Within TASK, tetragonal SnS2 (space group I-42d) is found to have a mean electron mass of 0.69 electron masses. tetragonal Ni2ZrSiGe (space group I4mm) (superlattice with 1/1 periodicity) was studied in WC, where its density of states within about 0.4 eV of the Fermi level equals 0.624 states/eV per atom.